Simulation summary

Mo_Ta (6-fold site) in trigonal Ti3Ta3Al2C4 (titanium tantalum aluminum carbide) in P-3m1, #164 (1 in every 12 substituted) was studied in PET-OMat-S (machine-learned potential), where its substitutional energy equals 1.15 eV.
Zn_Al (next to 8 Al, 1 Nb and 3 Ta) in monoclinic ordered Ta0.5Nb0.5Al3 in C2/m, #12 (1 in every 18 substituted) was studied in DFT (PBEsol), where its substitutional energy equals 0.38 eV.
Ta_Ge in trigonal GeSSe in P3m1, #156 (1 in every 9 substituted) was studied in MS2 (remark: doubtful: it includes the strain energy of another functional's geometry), where its substitutional energy equals -2.05 eV.
Within DFT (PBE), N substituting for O (site 2 of 2) in MgSeO in R3 (1 in 8) is found to have a substitutional energy of 3.76 eV.
In_Si in hexagonal ordered Ge0.75Si0.25 in P-6m2, #187 (1 in every 8 substituted) was studied in r2SCAN meta-GGA, where its substitutional energy equals 0.76 eV.
Within PET-OMat-S (machine-learned potential), Hf_Ti in rutile (titanium(IV) oxide) (1 in every 8 substituted) is found to have a substitutional energy of -1.43 eV.
Sc substituting for Ti in HfTiS4 in P-3m1 (1 in 4) was studied in PET-OMat-S+D3(BJ) (machine-learned potential), where its substitutional energy equals -0.48 eV.
Within r2SCAN+rVV10, Mg_Al (site 1 of 4) in trigonal Al2GaN3 (aluminum gallium nitride) in P3m1, #156 (1 in every 16 substituted) (remark: doubtful: it includes the strain energy of another functional's geometry) is found to have a substitutional energy of 3.45 eV.
Within MACE-MPA-0+D3(BJ) (machine-learned potential), Ge_Al in triclinic ordered CuIn0.5Al0.5O2 in P-1, #2 (1 in every 4 substituted) is found to have a substitutional energy of 3.63 eV.
Au substituting for Ag (9-fold site) in MgYAg in P31m (1 in 9) was studied in rSCAN (remark: doubtful: it includes the strain energy of another functional's geometry), where its substitutional energy equals -1.39 eV.
I_Se (site 1 of 3) in monoclinic dialuminum triselenide in Cc, #9 (1 in every 18 substituted) was studied in PBEsol+D3(BJ) (remark: doubtful: it includes the strain energy of another functional's geometry), where its substitutional energy equals 1.32 eV.
Within DFT-LDA, N_C (4-fold site) in orthorhombic SnSi2C3 in Imm2, #44 (1 in every 15 substituted) (remark: doubtful: it includes the strain energy of another functional's geometry) is found to have a substitutional energy of -1.40 eV.
In_Zn (site 2 of 2) in trigonal Mg3CdZn2O6 (magnesium cadmium zinc oxide) in P3m1, #156 (1 in every 6 substituted) was studied in r2SCAN meta-GGA (remark: doubtful), where its substitutional energy equals 1.00 eV.
Al_Hg (next to 1 S and 3 Se) in trigonal ordered HgS0.5Se0.5 in P3m1, #156 (1 in every 16 substituted) was studied in r2SCAN meta-GGA, where its substitutional energy equals -1.60 eV.
Ru_Co (site 2 of 2) in orthorhombic Co3NiSi8 (cobalt nickel silicide) in Fmmm, #69 (1 in every 6 substituted) was studied in DFT (PBE), where its substitutional energy equals 0.77 eV.
Pb_Cu in roquesite (copper indium disulfide) (1 in every 8 substituted) was studied in DFT (PBEsol), where its substitutional energy equals 1.71 eV.
Cl substituting for O (next to 1 Ir and 2 Ti) in TiIrO4 in Cmmm (1 in 16) was studied in DFT (PBEsol), where its substitutional energy equals 2.05 eV.
Ga_Hg in monoclinic CdHg2Te3 (cadmium mercury telluride) in C2, #5 (1 in every 8 substituted) was studied in r2SCAN meta-GGA, where its substitutional energy equals 0.47 eV.
Within AM05, Pb_Sb in rhombohedral Y2Pt2BiSb (yttrium platinum bismuth antimonide) in R3m, #160 (1 in every 4 substituted) (remark: doubtful: it includes the strain energy of another functional's geometry) is found to have a substitutional energy of 1.03 eV.
Within DFT-LDA, S substituting for N (next to 6 Hf) in Hf3NbN4 in Pm-3m (1 in 16) (remark: doubtful: it includes the strain energy of another functional's geometry) is found to have a substitutional energy of 3.62 eV.
Cl_Se in cubic ordered MgTe0.25Se0.75 in P-43m, #215 (1 in every 12 substituted) was studied in MACE-MPA-0 (machine-learned potential), where its substitutional energy equals 0.14 eV.
Al_Si (site 6 of 6) in trigonal Si6CGe5 in P3m1, #156 (1 in every 18 substituted) was studied in SevenNet-l3i5 (machine-learned potential), where its substitutional energy equals 0.16 eV.
Within DFT (PBE), Sb substituting for Si in alpha-quartz SiO2 in P3221 (1 in 9) (remark: doubtful) is found to have a substitutional energy of 6.04 eV.
Within SevenNet-0 (machine-learned potential), Fe_Ru in tetragonal Mg-Ru-Sn compound MgRuSn4 in I4/mcm, #140 (1 in every 4 substituted) is found to have a substitutional energy of 1.04 eV.